Calculated properties

Crystal & Symmetry & Case & Method & d_NN(Na–Te) at q = -1 [Å] & Na dopant offset from the lattice site at q = -1 [Å] \\
\hline
alpha-GeTe & R3m & Na on Ge's site & r2SCAN+rVV10 & 3.03 & 0.16 \\